First-principles data

α-cristobalite SiO₂(101) surface with 4.9 single silanols/nm², etch step (*O)3TiF + HF(g) + H2O(g) → (*O)2TiF2···*OH + H2O(g) (HF adding across the Ti-O back bond, with H2O as the proton's relay; Ti in place of the reacting Si atom), 1.63 nm² slab model by RPBE//r2SCAN+rVV10 (remark: r2SCAN+rVV10 missed its lab check on barriers) -> TS energy relative to isolated reactants -0.45 eV, activation energy of the reverse reaction starting from the adsorbed products 0.11 eV
F-covered RuAl(110) at a coverage of 1.0 F atoms/nm², starting from the clean surface, A = 1.00 nm² per surface cell by r2SCAN+rVV10 (remark: from a provisional projection; r2SCAN+rVV10's magnetism here may be an artefact) -> initial-state average ICOHP of the back bonds to Ru left unbroken, for surface Al that gains 1 added F neighbours -1.89 eV, mean ICOHP of the intact Al–Ru back bonds after modification, for surface Al bonded to 1 added F -1.63 eV
sublimation Al2(C12H27O4Si)2(Me)4(s) → Al2(C12H27O4Si)2(Me)4(g) (C12H27O4Si has SMILES CC(C)(C)O[Si]([O-])(OC(C)(C)C)OC(C)(C)C), molecular crystal, space group Pnn2, 2 formula units per primitive cell by r2SCAN-D4//rev-vdW-DF2 (remark: the same calculation in rev-vdW-DF2 missed its lab check on differences between like compounds) -> static energy of sublimation ΔE_sub, phonons and molecular vibrations excluded 135.6 kJ/mol, ΔH_sub(298 K) estimated as ΔE_static − 2RT 130.7 kJ/mol, D4 dispersion contribution to the static sublimation energy 106.2 kJ/mol
a-Al₂O₃ with a surface OH coverage of 7.2 per nm², dicarbonyl(methylcyclopentadienyl)(nitrosyl)molybdenum adsorbed on a full inhibitor layer of (dimethylamino)trimethylsilane (bound by SiMe3(NMe2) + H* → SiC3H9* + C2H7N; 2.7 per nm²), in-plane cell area 1.11 nm², pressure of the gas 10 Pa by transition-state theory on r2SCAN+rVV10 (remark: not checked against measurements; one patch of a glass that a learned potential made; the slab has a lower form; with estimated vibrations) -> base-10 logarithm of the equilibrium fractional coverage of the intact adsorbate at 250 °C, without reactions -7.5
amorphous In-Zn oxide (In:Zn = 1:2), O atom (bonded to 1 In and 3 Zn; 3.36 Å from the defect) at interstitial H (charge -1; as H on metal; nearest metals Zn at 1.6 Å, Zn at 1.8 Å, Zn at 2.3 Å, Zn at 3.1 Å and In at 3.3 Å) by DFT-r2SCAN (remark: such values missed their lab check; a learned potential made the glass; usually not the lowest form at this charge; includes a lasting rearrangement of the glass) -> NQCC C_Q for ¹⁷O -3.43 MHz, electric field gradient asymmetry parameter 0.47
Pt (Fm3̄m, cubic), 1/6[112̄](111) slip, biaxially compressed by 2% in the plane by LDA on r2SCAN geometries (remark: not checked against measurements; the energy rises all the way to the end) -> unstable stacking fault energy γ_usf with relaxation only normal to the slip plane 249 mJ/m²
C (Fd3̄m, cubic), point defect B_C, q = -1, n_def = 1 × 10²⁰ cm⁻³, no scattering by free carriers by PBEsol (partly with r2SCAN force constants) + T-matrix and Boltzmann transport (remark: the same calculation in r2SCAN missed its lab check on dopants that give free carriers) -> suppression of the phonon thermal conductivity at room temperature 12 %, 300 K thermal resistivity rise due to defects 0.060 m K/kW
extra Na atom in amorphous SiOₓ with x = 1.75, defect charge +1, ensemble average over cells by HSE06 on r2SCAN geometries (remark: not checked against measurements; the glass is a bond-switching model) -> Em (10 Å, from lowest-energy site) 0.64 eV